At the LDA level, a (010)-oriented surface of potassium mercury telluride (K2HgTe2) (space group #12) (14.1 Å thick layer) shows a valence band maximum below the vacuum level of 4.9 eV. According to r2SCAN, the (110) surface of CuZnAs (space group F-43m) (4.1 Å film) has a valence band maximum below the vacuum level of 3.9 eV. At the PBEsol level, Sr4Li4Cu3AgO8 (space group #6) shows an average volume per atom of 14 Å³/atom. According to r2SCAN, a slab model of the (100) surface of Zr-Ag-Al compound ZrAgAl (≈11 Å thick, Ag → Cu substitution at the outermost Ag sites) has a work function Φ of 3.8 eV. At the OFR2 level, MgInAl (space group I4mm) shows a DOS within ~0.4 eV of EF of 0.448 states/eV per atom. At the HSE06 level, a (110)-oriented surface of Nb-Rh-Au compound NbRhAu (space group #107) (4.7 Å thick layer) (remark: doubtful: it includes the strain energy of another functional's geometry) shows a surface energy per unit area of 1.6 J m⁻². At the HSE06 level, a (11-20)-oriented surface of ordered Cd0.6Zn0.4Se0.2Te0.8 (space group #160) (4.4 Å thick layer) shows a mean nearest-neighbour distance of 2.606 Å, a distance between the top and bottom atomic planes of the slab of 2.949 Å and a min. internuclear distance of 2.578 Å. At the HSE06 level, the (10-10) surface of Zr3NiCu2Al3 (space group P-62m) (5.6 Å film) (remark: doubtful: it includes the strain energy of another functional's geometry) shows a surface energy per unit area of 2.2 J m⁻². According to PBEsol, scandium cobalt antimonide (Sc4CoSb) (space group #15) has a heat of formation of -0.5 eV atom⁻¹. According to LDA, the (100) surface of In2Ga3As3Sb2 (space group Imm2) (6.3 Å film) (remark: doubtful: it includes the strain energy of another functional's geometry) has a surface energy per unit area of 0.6 J m⁻². According to PBEsol, a (100)-oriented surface of Mo-Co compound MoCo3 (space group #59) (4.0 Å thick layer) has a DOS within ~0.2 eV of EF of 1.103 states/eV per atom, a spin polarization near the Fermi level of -39.89 % and a largest single-site spin moment (m_max) of 1.038 Bohr magnetons. At the LDA level, Co3Si3Ge (space group #8) (remark: doubtful: it includes the strain energy of another functional's geometry) shows an E_mix (ref. Co3Ge4 and Co3Si4, both C2/m) of 0.920 meV atom⁻¹. According to HSE06, a Pt-for-Cu substitution in CuAu-ordered CuInS2 (space group #115) (1/8 substitution) (remark: doubtful: it includes the strain energy of another functional's geometry) has a substitution energy of 2.3 eV. According to LDA, a Ti-for-Al substitution (site 1 of 3) in ordered Ga0.25Al0.75Sb (space group #9) (1/12 substitution) has a total magnetic moment per cell of 1.002 Bohr magnetons and a largest single-site spin moment (m_max) of 0.814 Bohr magnetons. At the r2SCAN+D3(BJ) level, GeO2 (space group Pna21) (remark: doubtful: it includes the strain energy of another functional's geometry) shows a heat of formation of -1.8 eV atom⁻¹. As measured, GeO2 (phase not stated) has a formation enthalpy of -580 kJ/mol (298 K). At the r2SCAN level, a (10-10) film of Mo2GaC (about 8 Å thick, with Sn for the outermost Ga) shows a work function Φ of 4.3 eV.